1. bismuthinite (Bi2S3) [Pnma]: r2SCAN+rVV10 electrons per atom (filled shells, Bi 6s) 1.9, band centre from the valence band top (filled shells, Bi 6s) -9.83 eV, electrons per atom (filled shells, Bi 6p) 2.2, electrons per atom (filled shells, S 3p) 4.7, band centre from the valence band top (filled shells, S 3p) -2.04 eV
2. Mg1 O6 Os1 Sr1 [P312]: r2SCAN meta-GGA electrons per atom (filled shells, Os 5d) 4.6, band centre from the valence band top (filled shells, Os 5d) -5.42 eV, electrons per atom (filled shells, O 2p) 4.9, band centre from the valence band top (filled shells, O 2p) -1.90 eV
3. C3H16As2N2O8 [C2/c]: r2SCAN+rVV10 electrons per atom (filled shells, As 4p) 1.2, band centre from the valence band top (filled shells, As 4p) -4.31 eV, electrons per atom (filled shells, O 2p) 5.0, band centre from the valence band top (filled shells, O 2p) -2.06 eV, electrons per atom (filled shells, N 2p) 4.0, band centre from the valence band top (filled shells, N 2p) -6.11 eV
4. Ir5 Rh4 [I4/mmm]: r2SCAN meta-GGA electrons per atom (filled shells, Rh 4d) 8.2, band centre from the Fermi level (filled shells, Rh 4d) -3.35 eV, electrons per atom (filled shells, Ir 5d) 7.8, band centre from the Fermi level (filled shells, Ir 5d) -3.87 eV